DFT results

We ran scalar-relativistic r²SCAN on an isolated neutral Sb–Xe atom pair (most stable electronic state found within the spin-unrestricted approach) and found that its twice the total spin projection (2S_z) at 3.75 Å is 3 and its twice the total spin projection (2S_z) at 4 Å is 3.